Within r2SCAN meta-GGA, hexagonal V5Si3N (P63/mcm) is found to have an absorption of a small sphere in water (400 to 700 nm) of 15 μm²/μm³ and an absorption of a small sphere in water (700 to 1350 nm) of 5.4 μm²/μm³.
CaScHfIr2 (I-4m2) was studied in r2SCAN meta-GGA, where its absorption of a small sphere in water (400 to 700 nm) equals 15 μm²/μm³ and its absorption of a small sphere in water (700 to 1350 nm) equals 7.1 μm²/μm³.
Within r2SCAN meta-GGA, Y2CuAu4Al3 (P-4m2) is found to have an absorption of a small sphere in water (400 to 700 nm) of 27 μm²/μm³ and an absorption of a small sphere in water (700 to 1350 nm) of 4.3 μm²/μm³.
YRh2B (P6222) was studied in r2SCAN meta-GGA, where its absorption of a small sphere in water (400 to 700 nm) equals 14 μm²/μm³ and its absorption of a small sphere in water (700 to 1350 nm) equals 6.0 μm²/μm³.
trigonal ScMgPt2Al2 (P-3m1) was studied in r2SCAN meta-GGA, where its absorption of a small sphere in water (400 to 700 nm) equals 22 μm²/μm³ and its absorption of a small sphere in water (700 to 1350 nm) equals 5.7 μm²/μm³.
Ca3Mg (P63/mmc) was studied in r2SCAN meta-GGA, where its absorption of a small sphere in water (400 to 700 nm) equals 63 μm²/μm³ and its absorption of a small sphere in water (700 to 1350 nm) equals 4.1 μm²/μm³.
Within r2SCAN meta-GGA, In3Ga11 (Immm) is found to have an absorption of a small sphere in water (400 to 700 nm) of 3.3 μm²/μm³ and an absorption of a small sphere in water (700 to 1350 nm) of 1.0 μm²/μm³.
cubic Mn7Co (Im-3m) was studied in r2SCAN meta-GGA, where its absorption of a small sphere in water (400 to 700 nm) equals 15 μm²/μm³ and its absorption of a small sphere in water (700 to 1350 nm) equals 8.9 μm²/μm³.